compound, symmetry, case, theory, remark, result
ZnTe (zinc telluride), "F-43m, no. 216", "P_Te at the (111) intrinsic stacking fault, in the q = -1 charge state", r2SCAN, not checked against measurements, "segregation energy (on the site nearest the fault plane, negative if bound, from the side of the polar fault on which the guest's energy is lower) 0.049 eV; segregation energy (on the lowest site near the fault, negative if bound, from the side of the polar fault on which the guest's energy is lower) 0.027 eV"
GaAs (gallium arsenide), "F-43m, no. 216", "iron at a substitutional gallium site at the extrinsic stacking fault on the (111) plane, in the q = 0 charge state", HSE06 on r2SCAN geometries (VASP), not checked against measurements, "segregation energy (on the site nearest the fault plane, negative if bound) -0.011 eV; segregation energy (on the lowest site near the fault, negative if bound) -0.026 eV"
SiC (silicon carbide), "P6_3mc, no. 186", "substitutional Sn on the Si site at the (4,2) single Shockley stacking fault on the (0001) plane, 6H stacking, Zhdanov indices ordered towards the Si face, total charge 0 e", HSE06 on r2SCAN geometries, not checked against measurements, "segregation energy (on the site nearest the fault plane, negative if bound) 0.043 eV; segregation energy (on the lowest site near the fault, negative if bound) 0.000 eV"
InP (indium phosphide), "F-43m, no. 216", "sulfur on a phosphorus site at an antiphase domain boundary lying on (110), with an in-plane translation away from the ideal structure, q = +1", r2SCAN, not checked against measurements, "segregation energy (on the site nearest the fault plane, negative if bound) 0.614 eV; segregation energy (on the lowest site near the fault, negative if bound) -0.060 eV"
Al3Sc (scandium trialuminide), "Pm-3m, no. 221", iron on a scandium site at a coherent twin boundary (CTB) on (111), RPBE on r2SCAN geometries, not checked against measurements; the reference site may not be converged, "segregation energy (on the site nearest the fault plane, negative if bound) 0.017 eV; segregation energy (on the lowest site near the fault, negative if bound) -0.169 eV"
Ru (ruthenium), "P6_3/mmc, no. 194", Mn substituting for Ru at the I1 intrinsic stacking fault on (0001), PBEsol on r2SCAN geometries, not checked against measurements; this method finds another magnetic state, "segregation energy (on the site nearest the fault plane, negative if bound) 0.010 eV"
intermetallic IrAl, "Pm-3m, no. 221", "magnesium on an iridium site at an antiphase domain boundary lying on (110), fault vector 1/2[1-11], slid laterally off the ideal configuration", RPBE on r2SCAN geometries, not checked against measurements, "segregation energy (on the site nearest the fault plane, negative if bound) -0.760 eV"
AlN (aluminum nitride), "P6_3mc, no. 186", "substitutional S on the N site at the (10-10) IDB*, in the q = +1 charge state", HSE06 on r2SCAN geometries, not checked against measurements, "segregation energy (on the site nearest the fault plane, negative if bound) 0.078 eV; segregation energy (on the lowest site near the fault, negative if bound) -0.072 eV"
W (tungsten), "Im-3m, no. 229", Pt substituting for W at the unstable stacking fault for 1/2[1-11] slip on (110), PBEsol on r2SCAN geometries, not checked against measurements; the reference site may not be converged, "segregation energy (on the site nearest the fault plane, negative if bound) -1.229 eV"
Cu, Fm-3m, Pt on Cu's site at the top of the slip by 1/6[11-2] on (111), PBEsol on r2SCAN geometries, not checked against measurements, "segregation energy (on the site nearest the fault plane, negative if bound) -0.026 eV"
single B_Si defect 4.5 Å beneath the Si-terminated CoSi2(111) surface, -, -, r2SCAN+rVV10 on rescaled rev-vdW-DF2 geometries, "the same calculation in rev-vdW-DF2 missed its lab check on pure metals; the thin clean slab is slightly more stable with its upper planes slid; a whole plane shifted sideways, so it may depend on the slab's size; reference state: a whole plane shifted sideways, so it may depend on the slab's size", "segregation energy (from the like site 6.1 Å deep, negative if this site is favored) -0.05 eV"
InN (indium nitride), "P6_3mc, no. 186", "hydrogen interstitial at the I_2 intrinsic stacking fault on the (0001) plane, in the q = +1 charge state", r2SCAN, not checked against measurements, "segregation energy (on the lowest site in the fault, negative if bound, from the side of the polar fault on which the guest's energy is lower) -0.006 eV; segregation energy (on the lowest site near the fault, negative if bound, from the side of the polar fault on which the guest's energy is lower) -0.021 eV"